DFT results

ZrGeSi2N4O2 in P1
functional: PBE0@PBE
calculated energy band gap: 5.8 eV

indium(III) oxide (In2O3) in C2/m, no. 12, (110) surface, 9.5 Å thin film
functional: rev-vdW-DF2
electron affinity: 5.4 eV
experimental value: In2O3 (Ia-3): electron affinity = 4.5 eV

Pd5AlI2, sulfur substitutional on iodine in a sheet, 1/8 substitution
functional: GGA-PBEsol
remark: doubtful
work function: 4.5 eV

Cd2MgZn3O6 in P1, no. 1
functional: GGA-PBEsol
enthalpy of formation: -1.5 eV per atom